Computed values

- SnLa in Pnma: DFT-r2SCAN heat of formation -0.92 eV/atom
- TaLaO4 in I4_1/a: DFT-r2SCAN heat of formation -3.51 eV/atom